{"compound": "I41/amd Mo2N(101) on Pnma LaLuO3(111)", "method": "r2SCAN+rVV10 with HSE06 band edges", "remark": "this method failed a lab check: a barrier's change between two metals on one substrate", "ΦBn [eV]": 3.10, "ΦBp [eV]": 3.46}